Calculations on hexagonal intermetallic Li2HgPb (P63/mmc) with DFT-PBE yield a volume per atom of 24.2 Å3/atom.
Calculations on SnGe3 (R3m) (-1.5% uniaxial strain along [11-20]) with DFT-PBEsol yield a volume per atom of 25.6 Å3/atom.
With DFT (LDA), we obtain for MnI2 (C2/m) a net magnetic moment μ of 0.00 μB per atom.
Calculations on SiO2 (P6222) (+1% uniaxial strain along [1-100]) with AM05 yield an elastic strain energy of 0.557 meV per atom and a uniaxial stress (+ tensile, − compressive) of 1.308 GPa.
Calculations on tetragonal Re6PbGeC2 (P4/mmm) with DFT-PBE yield a calculated bandgap energy of 0.00 eV.
Calculations on tetragonal MoSiC2 (P-4m2) (+1% biaxial strain in the (001) plane) with DFT-PBEsol yield a D(E) averaged from about 0.2 eV below to about 0.2 eV above E_F of 0.670 states/eV per atom, an average electron speed at the Fermi level of 3.890 10⁵ m/s, an elastic strain energy of 1.714 meV per atom and a mean in-plane stress σ_∥ (positive = tensile) of 2.611 GPa.
Calculations on NaLiS2 (P-3m1) with PBEsol+D3(BJ) yield a volume per atom of 17.9 Å3/atom.
With DFT-PBE, we obtain for BaMgF4 (Pmn21) a density of 4.236 g/cm3, a mean distance to the closest neighbouring atom of 2.132 Å, a length of lattice vector a of 4.102 Å, a unit-cell parameter b of 6.090 Å, a lattice parameter c of 7.456 Å and a ⟨d⟩ from the Ba site to its 9 NNs of 2.734 Å. In the lab, BaMgF4 (orthorhombic, Cmc21) shows a density of 4.539 g/cm³ (293 K, X-ray density).